DFT results

Q: What does PBEsol on r²SCAN geometries give for an extra Li atom in amorphous Al2O3 (Fermi level at mid-gap) (remark: not checked against measurements; a learned potential made the glass)?
A: The thermodynamically stable charge state is 1 e.

Task: estimate the HSE06 on r²SCAN geometries result for interstitial H at the threading screw (c-type) dislocation in GaN (P63mc) (Burgers vector [0001], line along [0001], lowest core structure found, one defect per 10.4 Å of line) (remark: not checked against measurements).
Answer: equilibrium charge state q at the dislocation core for E_F = E_VBM + E_g/2 1 e, most stable charge state in the bulk with the Fermi level at mid-gap 1 e, +1/-1 charge-state transition energy at the dislocation core, referenced to the bulk valence band edge 2.16 eV and Fermi level above the bulk VBM at which the defect in the bulk changes between charge states +1 and -1 2.83 eV

Q: What does HSE06 on r²SCAN geometries give for interstitial K in amorphous ZrSiO4 (E_F at midgap) (remark: not checked against measurements; a learned potential made the glass)?
A: The thermodynamically stable charge state is 1 e.

Q: What does DFT-r2SCAN give for bismuth interstitial in methylated silica glass (SiCOH) with two methyls per three silicon atoms (E_F at midgap) (remark: not checked against measurements; the glass is a bond-switching model)?
A: The thermodynamically stable charge state is 0.00 e.

Task: estimate the PBEsol on r²SCAN geometries result for one Li interstitial in carbon-doped oxide (SiCOH) with a methyl-to-Si ratio of 1/3 (E_F at midgap) (remark: not checked against measurements; the glass is a bond-switching model).
Answer: thermodynamically stable charge state 1 e

Task: estimate the HSE06 on r²SCAN geometries result for H interstitial at the Ga-core 90° Shockley partial dislocation in GaAs (F-43m, No. 216) (Burgers vector 1/6⟨112⟩, line along ⟨110⟩, glide plane (111), core structure: glide set, with the double-period reconstruction, one defect per 16.0 Å of line) (remark: not checked against measurements).
Answer: equilibrium charge state q at the dislocation core for E_F = E_VBM + E_g/2 1 e, most stable charge state in the bulk with the Fermi level at mid-gap 1 e and Fermi level above the bulk VBM at which the defect in the bulk changes between charge states +1 and -1 0.91 eV

Task: estimate the r²SCAN+rVV10 on r²SCAN geometries result for an extra Mo atom in amorphous La2O3 (Fermi level at mid-gap) (remark: not checked against measurements; a learned potential made the glass).
Answer: thermodynamically stable charge state 5 e

Q: What does HSE06 on r²SCAN geometries give for one additional Mg atom in a low-density amorphous SiO2 network (E_F at midgap) (remark: not checked against measurements; the glass is a bond-switching model)?
A: The thermodynamically stable charge state is 2 e.

Q: What does r²SCAN+rVV10 on r²SCAN geometries give for interstitial Al in amorphous TiO2 (E_F at midgap) (remark: not checked against measurements; a learned potential made the glass)?
A: The thermodynamically stable charge state is 3 e.

Task: estimate the PBEsol on r²SCAN geometries result for an extra Ba atom in organosilicate glass (SiCOH) with CH2 as a quarter of its bridges (Fermi level at mid-gap) (remark: not checked against measurements; the glass is a bond-switching model).
Answer: thermodynamically stable charge state 2 e

Task: estimate the HSE06 on r²SCAN geometries result for indium interstitial in methylated silica glass (SiCOH) with two methyls per three silicon atoms (E_F at midgap) (remark: not checked against measurements; the glass is a bond-switching model).
Answer: thermodynamically stable charge state 1 e

Task: estimate the PBEsol on r²SCAN geometries result for one Al atom dissolved in the fluorosilicate dielectric (SiOF) with 7% F (E_F at midgap) (remark: not checked against measurements; the glass is a bond-switching model).
Answer: thermodynamically stable charge state 1 e